Calculated properties

With HSE06+D3, we obtain for PbZrO3 [R-3] a frequency of the highest optical mode at Γ calculated with the HSE06 hybrid functional, neglecting LO–TO splitting of 667 cm^-1, a relative contribution of the most intense peak to the total infrared intensity at the HSE06 level of 40 %, an IR intensity of the strongest mode (HSE06) of 2434 km/mol per formula unit, a volume-normalized sum of all IR mode intensities calculated with HSE06 of 75.27 km/mol per Å³ and a wavenumber of the most intense infrared band calculated with HSE06 of 381 cm^-1.
Calculations on a (11-1) slab of Ce5Hf2O12 [C2/m] with r2SCAN meta-GGA yield a work function of 2.45 eV.
Calculations on NpNiRu [Imma] with r2SCAN meta-GGA yield an average volume per atom of 16.1 Å³/atom.
With r2SCAN meta-GGA, we obtain for a (010) slab of YMg4Pd [Cmcm] an E_surf of 0.88 J m-2.
With r2SCAN meta-GGA, we obtain for InAsO3 [Pnma] an average volume per atom of 12.5 Å³/atom.
Calculations on Ti6Ga2N [P-3m1] with r2SCAN meta-GGA yield an average volume per atom of 14.8 Å³/atom.
Calculations on Ba2Sn3O8 [P63mc] with r2SCAN meta-GGA yield a shear modulus of 24 GPa and an elastic modulus (E) of 66 GPa.
With r2SCAN meta-GGA, we obtain for Sc6Zr2O [P-3m1] a mass per unit volume of 4.03 g/cm^3, a decomposition energy ΔE_d (compound minus competing phases) of 35 meV per atom, a cohesive energy of 4.95 eV/atom and a DOS(E_F) of 0.83 per eV per atom.
Calculations on ZnS [R3m] with r2SCAN meta-GGA yield an enthalpy of formation of -0.98 eV/atom. Experimentally, ZnS (phase not stated) has a formation enthalpy of -205.6 kJ/mol (298 K).
Calculations on SrLaGa3O7 [Cmm2] with r2SCAN, Reuss's bound at 300 K yield a Reuss bulk modulus K_R at room temperature (r2SCAN) of 102.9 GPa.
Calculations on Mg2VN3 [Cmc21] with GW (G₀W₀@r2SCAN) yield a calculated band gap E_g of 3.35 eV.
Calculations on BaBS3 [P21/c] with HSE06, on the structure from r2SCAN+rVV10, of the electrons alone, at long wavelengths yield a HSE06 birefringence of 0.442 and a refractive index from the HSE06 hybrid functional of 1.995.
With HSE06 hybrid DFT, we obtain for chalcopyrite-type ZnSnP2 a lattice thermal conductivity along the most conductive direction at room temperature from the Boltzmann transport equation with HSE06 of 39.16 W/m·K.
With r2SCAN+U, we obtain for BiFe(BO3)2 [R-3] a phonon mean free path at 50% cumulative lattice thermal conductivity at room temperature (BTE, r2SCAN+U) of 25.1 nm and a four-phonon scattering fraction for heat-carrying modes at room temperature from the Boltzmann transport equation with r2SCAN+U of 8.2 %.
Calculations on Sc2Ru12P7 [P-6] with linear response in PBEsol yield an EPC constant λ of 0.44.
Calculations on Cs2S5 [P212121] with r2SCAN+rVV10 yield an enthalpy of formation of -0.78 eV/atom.